DFT results

Li on Zn's site next to Zn on Ga's site in InGaZnO4 in P2/m (Ga and Zn ordered in rows, charge +1, spin 3/2, about C1 symmetry, nucleus: Zn with 5 O at 1.94 to 2.20 Å, part of the defect, 5.18 Å from the atom with the most spin) was studied in DD-PBE0 on HSE06 geometries (remark: the isotropic part lacks core polarization), where its ⁶⁷Zn Fermi contact parameter a equals -8.59 MHz and its axial hyperfine parameter b(⁶⁷Zn) (where A∥ = a + 2b) equals 0.25 MHz. A N–S defect pair (N_{O}–S_{O}) in wurtzite OZn (charge 0, spin 1/2, about Cs symmetry, nucleus: Zn with 3 O at 1.96 Å and 1 S at 2.29 Å, 5.22 Å from the atom with the most spin) was studied in DD-PBE0 on HSE06 geometries (remark: the isotropic part lacks core polarization), where its ⁶⁷Zn Fermi contact parameter a equals 3.76 MHz and its axial hyperfine parameter b(⁶⁷Zn) (where A∥ = a + 2b) equals 1.42 MHz. Within PBEsol on HSE06 geometries, Ge on Al's site next to Zn on Al's site in wurtzite AlN in P63mc (charge -1, spin 1/2, about C1 symmetry, nucleus: Zn with 4 N at 2.01 to 2.06 Å, part of the defect, 3.24 Å from the atom with the most spin) (remark: this charge is never the stable one; the isotropic part lacks core polarization) is found to have a ⁶⁷Zn Fermi contact parameter a of 1.89 MHz and an axial hyperfine parameter b(⁶⁷Zn) (where A∥ = a + 2b) of 0.06 MHz.